Computed values

B3LYP-D4/C-PCM predicts that the second transition state of Zr-O bond cleavage in the ZrO₂ cluster model ZrF₃-OZr(OH)₃ by H₂O₂ in aqueous solution, the O-O bond of H₂O₂ retained (3 further explicit waters, etchant at 1 mol/L, a path on which the metal first binds the new group; at this point: H transfer) has an imag. freq. (abs. value) of 527 cm^-1. r2SCAN+rVV10 gives a surface Zr atom (bonded to 6 O, and to N of the adsorbate; 1.4 Å below the adsorbate-free surface's top heavy atom; one of 2 alike) beside intact adsorbed Zr(NEtMe)4 on hydroxylated monoclinic ZrO₂ (1̄11) facet with 4.5 μ-OH groups per nm² (coverage 0.75 per nm²) (remark: a bond of the surface opens) a length of the shortest zirconium–oxygen bond of 2.07 Å, a d_max(Zr–O) of 2.30 Å and a Zr–N(ads) bond length of 2.47 Å. r2SCAN+rVV10 gives substitutional Mn_Ti at the coincidence-site interface of C54-structure TiSi₂(001) with a graphene bilayer (substituting for Ti 1.6 Å from the interface plane, one solute atom per 0.59 nm², matched at 1:4 surface cells, rotated by 0.1°, graphene strained by -2.8% and -3.4%, with a the shortest axis and c the longest) (remark: not checked against measurements; an idealized interface, with no sites tried inside the graphene) a segregation energy relative to a substitutional site in bulk TiSi₂ (negative = favorable segregation) of -0.62 eV. r2SCAN+rVV10 predicts that a top La atom (originally bonded to 6 O) carrying 1 acnac (the surface has 1 H on its O atoms; acnac = 4-iminopent-2-en-2-olate) on bare hexagonal La2O3(0001) (1.20 nm² cell) has a Bader net atomic charge (NAC) of La of 2.14 e, a total Bader charge on the ligands of -0.80 e, an outward displacement of the La atom of 0.15 Å, a shortest lanthanum–surface bond length of 2.33 Å and a number of remaining La–surface bonds of 6. ωB97M-V/SMD//B3LYP-D4 predicts that the aqueous reaction of HF with the hydrogen-terminated Si10 cage that cleaves the SiH₂-Si bond at an edge site representing the (100) surface (3 further explicit waters, etchant at 1 mol/L, associative path) (remark: this method missed its lab check; no saddle was found, so a constrained structure stands in for it) has an electronic energy change from the separated reactants to the second transition state, in which the Si–Si bond is cleaved of 37.0 kJ mol⁻¹. PBEsol ΔSCF on r2SCAN+rVV10 geometries predicts that a C atom (in C3H8HfN; bonded to 2 H, N and C) of the adsorbed product of the step O-H* + (O)2Hf(NEtMe)2* → (O)3Hf(NEtMe)* + HNEtMe (earlier: Hf(NEtMe)4 binds at O-H and loses NEtMe as HNEtMe, then the grafted group loses NEtMe as HNEtMe to another O-H) on hydroxylated monoclinic HfO₂ (001) facet with 7.6 μ-OH groups per nm² (coverage 0.95 per nm²) (remark: not checked against measurements; the product may have lower forms) has a C 1s BE shift from C with 2 H, N and C as bonded neighbors in TEMAH vapor of -0.07 eV. r2SCAN-D4//ωB97X-D3(BJ) predicts that the gas-phase ligand exchange Hf(N(CH3)2)4 + SiH2Cl2 → Hf(N(CH3)2)3Cl + SiH2ClN(CH3)2 (remark: not checked against measurements) has a H(products) − H(reactants) at 298 K of -96.9 kJ mol⁻¹. HSE06 predicts that WTe₂ (2H, freestanding monolayer) with an in-plane pair of adjacent V_Te defects (remark: a charge is only barely stable; such values missed their lab check) has a (0/+) thermodynamic transition level above the valence band edge of 0.11 eV, a (0/+) thermodynamic transition level below the conduction band edge of 1.42 eV and an ε(+1/0) − E_vac of -4.89 eV. DD-PBE0 on HSE06 geometries predicts that the S–Ti complex (SC–TiSi) in 4H-silicon carbide in P6₃mc (4H polytype, charge +1, spin 1/2, on the quasi-cubic site of C and the quasi-cubic site of Si, about Cs symmetry, nucleus: Ti with 4 C at 1.97 to 2.40 Å, 1 S at 2.39 Å and 1 Si at 2.64 Å, part of the defect and with the most spin) (remark: transition-metal guests' couplings missed their lab check; not fully relaxed; the orbital term is left out, and may be large) has a ⁴⁷Ti anisotropic hyperfine coupling b (A∥ = a + 2b) of 11.0 MHz. ωB97M-V//ωB97X-D3(BJ) gives the homogeneous gas reaction SiH₂I₂ + SiF₂ → SiHF₂SiHI₂ (bond insertion) (remark: this method missed its lab check on activation energies) an enthalpy of activation at 298 K (singlet pathway, from separated reactants) of 115.0 kJ mol⁻¹. r2SCAN+rVV10 gives an unsaturated bond on a Si atom bonded to three other Si atoms, close to the interface of HfO₂ on Si(001) (0.7 Å into the Si from interface 2, the lower (001) face of Si against HfO2, total charge 0, reaction: Si-H + NH3 → Si-NH2 + H2) (remark: one path at one site in one model; an end point may not be fully relaxed; not checked against measurements) an energy of the reaction's starting structure, taking the isolated uncharged passivated site plus NH₃ in vacuum as zero of -0.88 eV. HISS gives an O vacancy in the interface region of SiO₂ on relaxed Si₀.₂₅Ge₀.₇₅(001) (1.4 Å into the amorphous SiO2 from interface 1, total charge 0, reaction: Si-Si + H2 → Si-H + H-Si) (remark: one path at one site in one model; not checked against measurements) an energy at the top of the minimum-energy path relative to the unreacted neutral site and isolated H₂ of 2.88 eV. optB88-vdW//rev-vdW-DF2 gives the elementary step SiI₂OCH(CH₃)₂* → SiIOCH(CH₃)₂* + I* over the silicon-terminated (021) facet of C49-phase TiSi₂ (axis convention a < c < b) (remark: not checked against measurements) a ΔE of reaction with adsorbates at infinite separation of -0.62 eV. r2SCAN gives an In atom (bonded to 5 O; to 6 O without the defect; 2.17 Å from the defect) at an O vacancy (charge +2; the missing O was bonded to 2 In and 1 Zn; nearest metals In at 2.2 Å, In at 2.3 Å, Zn at 2.5 Å, Zn at 2.9 Å and Ga at 3.5 Å) in amorphous In-Ga-Zn oxide (In:Ga:Zn = 2:1:2) (remark: such values missed their lab check, which had only other elements; a learned potential made the glass) a C_Q (e²qQ/h) of ¹¹⁵In of 224 MHz and a quadrupolar asymmetry parameter ηQ of 0.34. DD-r2SCAN predicts that Pt on Ga's site in zinc-blende GaP in F-43m (net spin 1 μB at charge 0 and 0 μB at charge -1) (remark: the spin is unsure; a lower electronic state was found; such values missed their lab check) has a relaxation energy in charge state 0, from the equilibrium geometry of charge state -1 of 0.21 eV, a mean number of phonons emitted (Huang–Rhys factor) on relaxing in charge state 0 from the charge -1 geometry of 15, an effective phonon energy ħΩ in charge state 0, along the 0/-1 configuration coordinate of 13 meV, a relaxation energy in charge state -1, from the equilibrium geometry of charge state 0 of 0.18 eV, a mean number of phonons emitted (Huang–Rhys factor) on relaxing in charge state -1 from the charge 0 geometry of 13 and an effective phonon energy ħΩ in charge state -1, along the 0/-1 configuration coordinate of 12 meV. r2SCAN+rVV10 predicts that Br-substituted bixbyite Y₂O₃(111) (initially bare, 4.6 O nm⁻² replaced, 2 Br for each) (1.94 nm² cell) (remark: a rebuilt layer, which a real surface needn't reach) has an initial mean Bader charge on lifted surface Y with 4 bonds to added Br of 2.21 e and a mean Bader charge after the modification, lifted surface Y bonded to 4 Br of the added atoms of 2.06 e. HISS predicts that Be on Ga's site in β-Ga2O3 in C2/m (on the Ga site with 4 O neighbours at a mean 1.84 Å, net spin 1 μB at charge 0 and 0 μB at charge -1) (remark: such values missed their lab check) has a relaxation energy in charge state 0, from the equilibrium geometry of charge state -1 of 1.72 eV, a mean number of phonons emitted (Huang–Rhys factor) on relaxing in charge state 0 from the charge -1 geometry of 43, an effective phonon energy ħΩ in charge state 0, along the 0/-1 configuration coordinate of 36 meV, a relaxation energy in charge state -1, from the equilibrium geometry of charge state 0 of 1.80 eV, a mean number of phonons emitted (Huang–Rhys factor) on relaxing in charge state -1 from the charge 0 geometry of 39 and an effective phonon energy ħΩ in charge state -1, along the 0/-1 configuration coordinate of 43 meV. HSE06 on r2SCAN geometries predicts that bulk InN (P63mc) in which tin occupies 6.25% of the indium positions (impurity density 2.0×10²¹ cm⁻³) (periodic array of neutral dopants, at the undoped r2SCAN lattice, no spin-orbit coupling) (remark: not checked against measurements) has a Fermi level position with respect to the conduction band edge (EF − Ec) of 2.166 eV. r2SCAN+rVV10//rev-vdW-DF2 gives the reaction TiF4* + H* → TiF3* + HF* on Si/Ti-terminated Ti5Si3(0001) (remark: this method puts whole depositions too far uphill; run without spin, with rev-vdW-DF2's change with spin added; the program warned about an electronic state) a ΔE of reaction with adsorbates at infinite separation of 2.27 eV. r2SCAN with semicore states predicts that an O atom (bonded to 3 Ga at 1.87 to 1.92 Å) in amorphous Ga-Zn oxide (Ga:Zn = 1:1) (defect-free, quenched sample 3) (remark: such values missed their lab check; a learned potential made the glass) has a C_Q (e²qQ/h) of ¹⁷O of 5.97 MHz. r2SCAN+rVV10 predicts that a bilayer of GaSe-type Ga2SSe (S-Ga-Ga-Se from the bottom) on HfS2 with its upper layer shifted 5/12 of the cell's long diagonal from AbC CaaC stacking (sites lettered from the bottom, anions in capitals, strained to a common lattice, AbC AbbA is at 1/3) (remark: not checked against measurements) has an energy relative to AbC AbbA stacking of 9.76 meV per unit cell, an interlayer distance between facing atomic planes of 3.151 Å and a potential step (top vacuum minus bottom vacuum) of 237.6 mV. harmonic transition-state theory on r2SCAN+rVV10//rev-vdW-DF2 predicts that the reaction CH2* → CH* + H* on Sc/Si-terminated ScSi(010) (axes c < a < b) (remark: the same calculation in rev-vdW-DF2 missed its lab check on barriers) has a base-10 logarithm of the forward reaction rate constant in s⁻¹ at 200 °C of 3.4, a base-10 logarithm of the forward reaction rate constant in s⁻¹ at 300 °C of 5.1, a base-10 logarithm of the forward reaction rate constant in s⁻¹ at 400 °C of 6.3 and a log10 of the reverse reaction rate per site in s⁻¹ at unit coverages and 300 °C of 2.5. rev-vdW-DF2 predicts that SiCl₂(CH₃)₂* → SiCl₂CH₃* + CH₃* on Cu(111) has a stretched Si-C bond length in the TS geometry (bond breaking) of 2.89 Å, an abs(ν_imag) at the TS, rigid slab of 128 cm^-1, a net adsorbate charge at the transition state from Bader analysis of -0.36 e and a ZPE correction to the forward barrier of -0.10 eV. r2SCAN+rVV10 gives the band of the Si-N stretch of NH2 bonded to Si (2 modes per cell) at the reacting site before the step N-H* + SiMe3Cl → N-SiMe2Cl* + CH4 on β-Si₃N₄(0001) with surface densities of 6.0 nm⁻² for NH₂ and 6.0 nm⁻² for NH (1.5 nm² cell) (remark: not checked against measurements) an IR intensity per cell with the field normal to the surface of 44 km/mol. RPBE//rev-vdW-DF2 gives nitrogen adatom layer on the RuAl(110) surface exposing both aluminum and ruthenium (1.01 nm² cell) (remark: not checked against measurements; lies above a mixture of thinner and denser layers in rev-vdW-DF2) an E_form per adsorbate (mean, 8.9 nm⁻², N₂(g) reference) of 0.18 eV and an E_form per adsorbate (mean, 9.9 nm⁻², N₂(g) reference) of 0.39 eV. RPBE on r2SCAN geometries gives Ta on Si's site in RuSi in Pm-3m (rich limits set by the pure elements or spontaneous vacancies, ignoring other compounds) (remark: not checked against measurements; may not be converged with the cell's size) a heat of solution of bulk tantalum at the Ru-rich limit of 0.41 eV and a heat of solution of bulk tantalum at the Si-rich limit of 0.88 eV. DD-PBE0 on HSE06 geometries gives the Au–Te complex (AuSi–TeSi) in diamond cubic silicon (charge +1, spin 1, about C3v symmetry, nucleus: Si with 4 Si at 2.35 to 2.36 Å, 5.92 Å from the atom with the most spin, mean of 6 alike) (remark: the ground state is unsure; the isotropic part lacks core polarization) an isotropic hyperfine interaction with the ²⁹Si nucleus of -9.73 MHz and a ²⁹Si anisotropic HFCC A_aniso (A∥ = A_iso + 2A_aniso) of -2.29 MHz. transition-state theory on HSE06-D3(BJ)//r2SCAN+rVV10 predicts that the reaction GeH3* → GeH* + H2(g) (elimination from an adsorbed fragment; the group's H leaves with one of its own H atoms) at two bonded surface atoms (Ge-GeH3 and Ge-H) on H/Ge(110) surface, H-covered everywhere but the reaction site (1.36 nm² cell) (remark: not checked against measurements; a higher saddle may lie on the way; a lower path may exist; the surface rearranged as it relaxed) has a log₁₀ of the first-order rate constant for barrier crossing at 300 °C, in s⁻¹ of -1.5, a log₁₀ of the first-order rate constant for barrier crossing at 400 °C, in s⁻¹ of 0.7 and a log₁₀ of the first-order rate constant for barrier crossing at 500 °C, in s⁻¹ of 2.4. r2SCAN molecular dynamics gives one impact of a neutral 15 eV Ar atom on clean Ru(0001) surface (incident along the normal, on a line that passes 0.77 Å from Ru at the top and 1.30 Å from Ru 2.0 Å below the top, slab at 0 K, depths below the host's highest atom, negative above it) (remark: one trajectory, not a mean) a distance of the incident particle from the nearest target atom 1.3 fs into the simulation of 4.11 Å, a distance of the incident particle from the nearest target atom 8.9 fs into the simulation of 3.48 Å, a distance of the incident particle from the nearest target atom 16.6 fs into the simulation of 2.85 Å, a distance of the incident particle from the nearest target atom 24.3 fs into the simulation of 2.23 Å, a distance of the incident particle from the nearest target atom 35.2 fs into the simulation of 1.66 Å and a distance of the incident particle from the nearest target atom 52.2 fs into the simulation of 2.20 Å. r2SCAN gives a Mg-for-B substitution (MgB) in h-boron nitride (net spin 1 μB at charge 0 and 0 μB at charge -1) (remark: it has rearranged away from the named sites; from an extrapolated curve; such barriers missed their lab check, and real ones can be far lower) a classical hole capture barrier at charge -1 from the configuration coordinate diagram of 1.30 eV. ωB97M-V//ωB97X-D3(BJ) predicts that the ligand-exchange pathway from IrHF₅ + AlH₃ to IrH₂F₄ + AlH₂F in the gas phase (remark: not checked against measurements; a species has a lower, rearranged form; strong spin-orbit coupling is left out) has a H(products) − H(reactants) at 298 K of -345.8 kJ mol⁻¹, a reaction Gibbs free energy (T = 100 °C, p = 1 bar) of -352.0 kJ mol⁻¹, a reaction Gibbs free energy (T = 200 °C, p = 1 bar) of -354.1 kJ mol⁻¹, a reaction Gibbs free energy (T = 300 °C, p = 1 bar) of -356.1 kJ mol⁻¹ and a reaction Gibbs free energy (T = 400 °C, p = 1 bar) of -358.2 kJ mol⁻¹. HSE06 gives H on As's site in Al8SbAs7 in F-43m (an ordered alloy, on the 24g site with 4 Al neighbours at a mean 2.47 Å) a d_min(H–Al), q = -2 of 1.63 Å and a H displacement from the ideal lattice site, charge state -2 of 1.15 Å.